Simulation summary

formula & symmetry & system & method & remark & result \\
\hline
t-ZrO$_{2}$ (space group P42/nmc) co-doped with 12.5% Y and 6.25% Ge on cation sites plus 3.12% compensating V_O per O site & - & zero pressure, one Zr$_{26}$Y$_{4}$Ge$_{2}$O$_{62}$ SQS & r2SCAN & the same calculation in r2SCAN+rVV10 missed its lab check; the polar phase is strongly distorted & energy above the polar orthorhombic phase (Pca2_1) -45.5 meV per formula unit \\
single F atom inserted into amorphous Ti$_{47}$N$_{33}$O$_{20}$ & - & 1 cell, minimum-energy site, neighbor distances d(Ti) = 2.05, 2.23, 2.25 Å, excl. ZPE & r2SCAN & not checked against measurements; a cell of the glass isn't fully settled; a most stable site has a host atom moved to another place, and a lower one may have been missed; a learned potential made the glass & dissolution energy per atom from gaseous F$_{2}$ at the most stable site -5.16 eV \\
amorphous W$_{50}$Si$_{20}$N$_{30}$ with one added Hf atom & - & starting positions at the largest voids, after relaxation, mean over sites & r2SCAN & a learned potential made the glass & Bader effective charge of Hf at its stable site, positive for electron loss 1.84 e; volume of the Bader basin of Hf at its resting site 11.9 Å³; m_Hf at the local minimum 0 μ_B; d$_{min}$(Hf–X) at rest, X = any neighbouring atom 2.12 angstrom \\
EtOH adsorbed on bare TaC(100) & - & coverage 0.78 per nm², intact & r2SCAN+rVV10 & this method missed its lab check & adsorption energy (negative if bound) -1.05 eV \\
entrance-channel complex of the gas-phase MoBr$_{4}$ + N$_{2}$H$_{4}$ → Mo(NH$_{2}$NH)Br$_{3}$ + HBr protolysis & - & 2S+1 = 3 & ωB97X-D3(BJ) & - & distance between the H and Br atoms that become bonded in the reaction 2.74 angstrom; MBO(H–Br) for the bond formed during the reaction 0.03 \\
the reaction HfH(cyclo[CCHCHCHCH])Cp(NH)Cl* → HfH(cyclo[CCHCHCHCH])(NH)Cl* + (Cp)* on Hf/N-terminated HfN(100) & - & - & harmonic transition-state theory on RPBE//rev-vdW-DF2 & - & base-10 logarithm of the forward reaction rate constant in s⁻¹ at 200 °C -4.6; base-10 logarithm of the forward reaction rate constant in s⁻¹ at 300 °C -1.5; base-10 logarithm of the forward reaction rate constant in s⁻¹ at 400 °C 0.7; log10 k$_{b}$ (s⁻¹ per site, unit coverages) at 300 °C 0.4 \\
SiO$_{2}$ & P3$_{1}$21 & cleavage along the (10$\bar{1}$0) plane, α-quartz, Si/O termination pair, cut between layers 0.61 Å apart & r2SCAN & - & cohesive stress at a rigid separation of 1.05 Å 50.6 GPa; cohesive stress at a rigid separation of 1.4 Å 15.7 GPa; cohesive stress at a rigid separation of 1.9 Å 1.82 GPa; cohesive stress at a rigid separation of 2.6 Å 0.63 GPa; cohesive stress at a rigid separation of 3.6 Å 0.12 GPa \\
gas-phase reaction InCl2(Me-amd) → InCl2 + Me-amd & - & Me-amd: N,N'-dimethylacetamidinato & a collision-limit estimate on ωB97M(2)//PBE0-D3(BJ) & not checked against measurements & upper limit of log10 k∞ (k∞ in s⁻¹) at 200 °C -19.0; upper limit of log10 k∞ (k∞ in s⁻¹) at 300 °C -12.2; upper limit of log10 k∞ (k∞ in s⁻¹) at 400 °C -7.4 \\
pristine monoclinic ZrO$_{2}$($\bar{1}$11) & - & Ti atom (bonded to 4 Cl, and to O of the surface) of intact adsorbed TiCl4, adsorbed at an areal density of 0.75/nm² & HSE06 ΔSCF on r2SCAN+rVV10 geometries & its lab check passed, but had no case like this; its calibration, in a metal, may not carry over; less sure, as electrons probably drifted into a level that the hole pulls down; less sure for a transition metal in a compound & Ti 2p3/2 core-level binding energy (CLBE, from the surface's pre-adsorption vacuum level, aligned to one measured peak) 463.40 eV \\
zircon-type ZrSiO$_{4}$ & - & Ag-on-Zr substitution (Ag$_{Zr}$) & HSE06 & this charge state isn't settled & nearest-neighbour Ag–O distance, charge state +1 2.02 angstrom; off-centre displacement of the Ag atom at charge +1 0.42 angstrom; nearest-neighbour Ag–O distance, charge state 0 2.00 angstrom; off-centre displacement of the Ag atom at charge 0 0.34 angstrom; nearest-neighbour Ag–O distance, charge state -1 2.12 angstrom; off-centre displacement of the Ag atom at charge -1 0.33 angstrom \\
luzonite Ga3AlAs4 & P-43m & Ba on Ga's site, an ordered alloy & G0W0 from r2SCAN + r2SCAN relaxation energies & not converged with the cell's size; not checked against measurements & (+/0) donor level above the valence band 0.33 eV; (0/−) acceptor level above the valence band 0.78 eV \\
rutile SnO$_{2}$ & - & Zn-Sb pair (Zn$_{Sn}$–Sb$_{Sn}$), most stable configuration of each charge state & HSEsol & not checked against measurements & (0/−) acceptor level above the valence band 0.86 eV; pressure dependence of the (0/-1) level above E$_{V}$, d(E$_{T}$ − E$_{V}$)/dP -2 meV/GPa; shift per unit pressure of the (0/-1) trap depth measured from the conduction band edge, E$_{C}$ − E$_{T}$ 55 meV/GPa \\